MgCdZn2O4 (P3m1), +2.25% biaxial strain in the (0001) plane; DFT-r2SCAN; lattice parameter a 3.388 Å; c-axis length 21.22 Å; volumetric mass density 5.219 g/cm3; average nearest-neighbor distance 2.011 Å; minimum first-shell distance around Cd 2.148 Å; maximum first-shell bond length around cadmium 2.245 Å